First-principles data

| crystal | case | functional | remark | shortest Sn-Sn distance within the cluster [Å] | shortest distance to a surface N atom [Å] | net Bader charge on the cluster [e] | net Hirshfeld spin moment on the cluster [μB] | adhesion energy against the free cluster frozen in this shape (positive if bound) [eV] |
|---|---|---|---|---|---|---|---|---|
| 4-atom Sn cluster on β-Si₃N₄(10-10) with 4.5 NH₂ and 4.5 NH per nm² | minimum-energy piled-up or vertical arrangement | r2SCAN+rVV10 | may include a change of the surface itself | 2.78 | 2.34 | -0.02 | 0.0 | 1.49 |